- H-covered Si(001)-2×1, strained by +1.5% in its plane, reaction SiCl2(g) + H* → SiHCl2* (insertion in a surface bond) at a surface Si atom, 2.44 nm² cell: transition-state theory on HSE06-D3(BJ)//r2SCAN+rVV10 (remark: not checked against measurements) lg(k/s⁻¹), adsorbed state → TS, at 800 °C 8.8, lg(k/s⁻¹), adsorbed state → TS, at 1000 °C 9.4